Compound & Symmetry & Case & Functional & Remark & Result \\
\hline
gas-phase dipolar dissociation e⁻ + MoH → Mo⁺ + H⁻ + e⁻ & - & - & r2SCAN-D4//ωB97X-D3(BJ) & not checked against measurements & 0 K thermochemical threshold energy 9.10 eV \\
isolated HfO2(101) slab of 6 cation layers cleaved from the bulk polar orthorhombic Pmn21 phase & - & indexed on a 3.4 × 5.1 × 3.8 Å cell, 1×2 cell, with 1 × (O²⁻ added on the positive face and O²⁻ taken off on the negative face) per 52 Å² cell & PBEsol on r2SCAN+rVV10 geometries & not checked against measurements & bulk energy difference ΔE, parent phase minus monoclinic (P21/c) phase 115.1 meV per cation \\
cubic Y2O3 & Ia-3 & F on O's site & hybrid DFT (HSE06) & a lower state may be missing; this method missed its lab check on levels & emission linewidth at 300 K for hole capture by the 0 charge state 0.68 eV \\
periodic (110) heterostructure of alternating B1-phase SrO and BaO layers & - & 2 and 1 cation planes in turn, stress-free, space group Immm, pseudocubic axes a ≤ b, single domain at 0 K and fixed strain & r2SCAN+rVV10 with PBEsol's Born charges and ε∞ & not checked against measurements & average static dielectric constant 27.9; static dielectric constant perpendicular to the layers 23.8; ε_a(0) 28.0; total (electronic + ionic) dielectric constant along b 28.0; static dielectric tensor component ε_cc 27.7 \\
Al(N(CH3)2)2Cl adsorbed on the Al/Rh-terminated RhAl(110) surface & - & - & optB88-vdW//rev-vdW-DF2 & the same calculation in rev-vdW-DF2 missed its lab check & adsorption energy E_ads (negative = bound) -2.90 eV; E_form (ref. Al(s), CH4(g), NH3(g), HCl(g), H2(g)) -1.04 eV \\
the reaction RuCl4* + AlH3* → AlH3Cl* + RuCl3* on Ru(0001) & - & - & r2SCAN+rVV10//rev-vdW-DF2 & the same calculation in rev-vdW-DF2 missed its lab check; the saddle is only one stage's, and another may be higher; DFT didn't follow the whole path & E_TS − E_IS, with the reactants adsorbed separately as the initial state 0.44 eV \\
Mo & No. 229 & chlorine in an interstitial position, other low-energy Cl position, CN = 6 (Mo), 1.58 Å to the nearest regular Mo lattice site & RPBE on rescaled r2SCAN geometries & not checked against measurements & ZPE-uncorrected site energy measured from the r2SCAN-preferred chlorine site (4-fold coordinated by molybdenum) 0.17 eV \\
clean tungsten (110) surface & - & reaction MoO2Cl2 → MoO2Cl* + Cl* at a full inhibitor layer of acetic acid (bound by AcOH → C2H3O2* + ½ H2; 7.4 per nm²), 1.48 nm² periodic slab, gas held at 10 Pa & transition-state theory on r2SCAN+rVV10 & not checked against measurements; from a constrained structure, not a true saddle; the adsorbed precursor is ionized, so this holds only at about one per cell; the inhibitors move aside, over an unknown barrier; the product can fall back, so it assumes a further step that takes 1 s; with estimated vibrations & base-10 logarithm of the per-site net rate in s⁻¹ at 250 °C, assuming no competing reactions -18.3; base-10 logarithm of the per-site net rate in s⁻¹ at 400 °C, assuming no competing reactions -17.4; base-10 logarithm of the per-site net rate in s⁻¹ at 550 °C, assuming no competing reactions -16.8 \\
gas-phase reaction HfCpCl3 + Si(NH2)4 → Hf(NH2)Cl3 + Si(NH2)3(cyclo[CHCHCHCHCH]) & - & second reactant: a molecular model of an amino group; surface modeled: silicon nitride & PW6B95-D3(BJ)//ωB97X-D3(BJ) & not checked against measurements; another of the model's groups binds in the highest saddle, which may lie too low & TS enthalpy at 298 K relative to separated reactants (singlet pathway, step 1 of 2) 81.5 kJ mol⁻¹ \\
Cl substituting for Cu at the coincidence interface of Al-terminated θ-CuAl2(001) with two sheets of graphene & - & one solute atom per 1.08 nm², matched at 3:20 surface cells, rotated by 15°, graphene strained by 3.5% and -0.4% & RPBE+D4 & the same calculation in r2SCAN missed its lab check; an idealized interface, with no sites tried inside the graphene & solute-induced change in the work of separation per solute atom in the Rice-Wang model, solute on the CuAl2 side after fracture (negative = embrittling) -0.65 eV \\
a-Al2O3 (7.2 OH/nm²) & - & reaction C6H6O3P* + H* → C6H6 + HO3P* at a full inhibitor layer of phenylphosphonic acid (bound by PhPO3H2 + OH* → PC6H6O3* + H2O; 3.6 per nm²), simulation cell cross-section 1.11 nm² & optB88-vdW//r2SCAN+rVV10 & r2SCAN+rVV10 missed its lab check on layers' densities and losses; a higher saddle may lie on the way; one patch of a glass that a learned potential made; the slab has a lower form & reaction barrier 2.78 eV \\
3C-SiC (F-43m) with Al on 1.56% of the Si sites (7.6×10²⁰ cm⁻³) & - & periodic array of neutral dopants, at the undoped r2SCAN lattice, no spin-orbit coupling & LAK on r2SCAN geometries & the same calculation in HSE06 missed its lab check & calculated doping-induced change in the separation of the host-like conduction and valence band edges -0.035 eV \\
gas-phase dissociative electron attachment e⁻ + InMe3(NMe3) → InMe2(NMe3)⁻ + CH3 & - & - & r2SCAN-D4//ωB97X-D3(BJ) & not checked against measurements & 0 K thermochemical threshold energy 1.78 eV \\
HfO2, tetragonal, S.G. P42/nmc, cation sites 3.12% In and 3.12% Ta & - & σ = 0, single SQS configuration, Hf30InTaO64 & DFT-PBEsol & not checked against measurements; the tetragonal cell is distorted, and is tetragonal only on average; the atoms moved further after the cell was relaxed, which leaves some stress & shortest pseudocubic lattice parameter 5.050 Å; b_pc (a_pc ≤ b_pc ≤ c_pc) 5.052 Å; longest edge of the pseudocubic cell 5.180 Å \\
gas-phase reaction BMe2(NHtBu) → BMe2(NH2) + Me2C=CH2 & - & - & transition-state theory on ωB97M-V//PBE0-D3(BJ) & not checked against measurements & log10(k∞/s⁻¹) at 200 °C -23.2; log10(k∞/s⁻¹) at 300 °C -16.7; log10(k∞/s⁻¹) at 400 °C -12.1 \\
cyclo[CH(SiI2)CHCHCHCH] adsorbed on Ni/Si-terminated NiSi(010) (axes b < a < c) & - & - & rev-vdW-DF2 & this method missed its lab check; a bond is so stretched that an adsorbate may be little more than its pieces & formation energy (gas-phase reference states: HI, SiH4, CH4, H2) 1.22 eV \\
zinc-blende GaAs & F-43m & Al on Ga's site, neutral & r2SCAN + T-matrix and Boltzmann transport & this method missed its lab check & defect concentration for a 10% reduction in lattice thermal conductivity at 300 K 6.6e+19 cm^-3 \\
a 4-layer stack of MoSi2N4 in AbBcBbA BcCaCcB CaAbAaC AbBcBbA stacking & - & sites lettered from the bottom, anions in capitals & optB86b-vdW & not checked against measurements & a (constrained to the monolayer lattice constant a_ML) 2.903 Å; interlayer binding energy E_b per interface 26.88 meV Å⁻²; change in electrostatic potential from the bottom vacuum to the top vacuum 414.0 mV; 2D polarization P_z (+z upward, normal to the layers) 3.666 pC/m \\
cyclo[C(CCH3)CCHCHCH]* + * → cyclo[C(CCH2)CCHCHCH]* + H* on NiAl(110) (Al/Ni-terminated) & - & - & harmonic transition-state theory on RPBE//rev-vdW-DF2 & - & lg(k_fwd/s⁻¹) at 200 °C 5.9; lg(k_fwd/s⁻¹) at 300 °C 7.1; lg(k_fwd/s⁻¹) at 400 °C 8.0; log10(k_rev/s⁻¹) at 300 °C, per site at unit coverages 8.1 \\
otherwise Cl-covered Ge(001)-2×1 & - & reaction SiH2Cl2(g) → SiHCl2* + H* (dissociative adsorption) at the two atoms of one dimer (bare Ge and bare Ge), 2.56 nm² cell & transition-state theory on rev-vdW-DF2//r2SCAN+rVV10 & r2SCAN+rVV10 missed its lab check on barriers & log10(rate/s⁻¹) per free site from the gas at 1 Torr, 300 °C -1.7; log10(rate/s⁻¹) per free site from the gas at 1 Torr, 400 °C -1.3; log10(rate/s⁻¹) per free site from the gas at 1 Torr, 500 °C -0.9; base-10 logarithm of the rate constant (s⁻¹) at 300 °C, with the adsorbed state as the initial state 4.3; base-10 logarithm of the rate constant (s⁻¹) at 400 °C, with the adsorbed state as the initial state 5.5; base-10 logarithm of the rate constant (s⁻¹) at 500 °C, with the adsorbed state as the initial state 6.3 \\
amorphous InGaZnO4 generated with a cooling rate of 3 K/ps & - & Zn atom (bonded to 4 O; 3.43 Å from the defect) at an O vacancy holding two H (charge +2; as one H on metal and a hydroxyl; the missing O was bonded to 2 In and 1 Zn; nearest metals In at 2.1 Å, Zn at 2.1 Å, In at 2.2 Å, Ga at 2.9 Å and Zn at 3.4 Å) & LAK on r2SCAN geometries & such values missed their lab check; a learned potential made the glass & ⁶⁷Zn NMR quadrupolar coupling parameter C_Q -22.2 MHz \\
cation-codoped polar orthorhombic HfO2 containing Al (3.12% of cation sites) and Nb (3.12% of cation sites) & - & mechanically free, single SQS configuration Hf30AlNbO64, uniform polarization flip, spacer layers turn polar and polar layers turn into spacers & HSE06 on r2SCAN+rVV10 geometries & - & calculated band gap (at the transition state) 5.0 eV \\
P21/c Hf0.5Zr0.5O2 co-doped with 6.25% La on the cation sublattice and 3.12% F on the anion sublattice & - & σ = 0, single SQS configuration, Hf15Zr15La2O62F2 & r2SCAN+rVV10 & - & ECN of La 6.7; average length of bonds to La 2.352 Å; ECN of Hf 6.6; average length of bonds to Hf 2.129 Å; ECN of Zr 6.7; average length of bonds to Zr 2.144 Å \\
low quartz (SiO2) & - & aluminum-hydrogen pair (Al_Si–H_i), charge -1, spin 1/2, about C1 symmetry, nucleus: O with 2 Si at 1.61 to 1.62 Å, 2.45 Å from the atom with the most spin & hybrid DFT (HSE06) & this charge is never the stable one & principal component of A(¹⁷O) with the smallest absolute value -8.83 MHz; intermediate-magnitude principal value of the ¹⁷O hyperfine tensor -8.90 MHz; ¹⁷O A-tensor eigenvalue of largest magnitude -19.4 MHz; core contribution to the ¹⁷O Fermi contact term 2.40 MHz \\